* GaN, Li-for-Ga substitution adjacent to the H interstitial, total magnetic moment 1 μB for q = 0 and 0 μB for q = -1: DD-r2SCAN (remark: such values missed their lab check) 1D effective phonon energy ħΩ, charge 0, 0/-1 CCD 35 meV, structural relaxation energy of the q = -1 state from the atomic positions of the q = 0 state 0.75 eV, Huang–Rhys S of the final charge state -1 after a vertical transition at the geometry of charge state 0 17, 1D effective phonon energy ħΩ, charge -1, 0/-1 CCD 40 meV, photoluminescence linewidth at 0 K for recombination of a conduction-band electron with the defect in charge state 0 0.46 eV
* low quartz (SiO2), Au interstitial, total magnetic moment 1 μB for q = +2 and 0 μB for q = +1: r2SCAN meta-GGA (remark: one charge would lose its carrier to a band; such values missed their lab check) 1D effective phonon energy ħΩ, charge +2, +2/+1 CCD 27 meV, structural relaxation energy of the q = +1 state from the atomic positions of the q = +2 state 1.06 eV, Huang–Rhys S of the final charge state +1 after a vertical transition at the geometry of charge state +2 30, 1D effective phonon energy ħΩ, charge +1, +2/+1 CCD 27 meV, photoluminescence linewidth at 0 K for recombination of a conduction-band electron with the defect in charge state +2 0.60 eV
* monoclinic HfO2 [P21/c], Ca on Hf's site, net spin 0 μB at charge 0 and 1 μB at charge -1, in a metastable form at charge -1: DD-r2SCAN (remark: one charge is never the lowest (negative U); one vibration describes it poorly; such values missed their lab check) 1D effective phonon energy ħΩ, charge 0, 0/-1 CCD 76 meV, Huang–Rhys S of the final charge state -1 after a vertical transition at the geometry of charge state 0 100, 1D effective phonon energy ħΩ, charge -1, 0/-1 CCD 43 meV
* monoclinic ZrO2 [P21/c], Co on Zr's site, net spin 5 μB at charge +2 and 4 μB at charge +1: r2SCAN meta-GGA (remark: the same atoms are lower as another defect; the spin is unsure; one charge would lose its carrier to a band; such values missed their lab check) 1D effective phonon energy ħΩ, charge +2, +2/+1 CCD 30 meV, structural relaxation energy of the q = +1 state from the atomic positions of the q = +2 state 0.82 eV, Huang–Rhys S of the final charge state +1 after a vertical transition at the geometry of charge state +2 18, 1D effective phonon energy ħΩ, charge +1, +2/+1 CCD 37 meV, photoluminescence linewidth at 0 K for recombination of a conduction-band electron with the defect in charge state +2 0.45 eV